Calculated properties

gas-phase ion-pair formation e⁻ + Ti(NEtMe)3 → Ti(NEtMe)2⁺ (rearranged) + NEtMe⁻ + e⁻ by r2SCAN-D4//ωB97X-D3(BJ) (remark: not checked against measurements) => E_th (thermochemical, 0 K) 8.08 eV
hydroxylated monoclinic HfO2(001), with 7.6 bridging OH per nm², O atom (in C5H7O2; bonded to C, and to Hf of the surface) of reacted acetylacetone (enol) (split into C5H7O2 (on Hf) and H (on O)), coverage 0.95 per nm² by r2SCAN on r2SCAN+rVV10 geometries (remark: other products may be lower) => ground-state Bader charge of O -1.26 e, final-state Bader charge of O, including the core-hole charge -0.74 e, number of electrons gained by the adsorbate on core-hole formation from Bader analysis, which overestimates the charge transfer 0.17